DFT results

Q: What does LDA give for ordered Hg₀.₅Cd₀.₅Se₀.₂₅S₀.₂₅Te₀.₅ [Pmm2, No. 25] (+1% biaxial strain in the (001) plane)?
A: The strain-induced change in total energy is 0.750 meV atom⁻¹ and the average of the two in-plane principal stresses (tension taken as positive) is 0.432 GPa.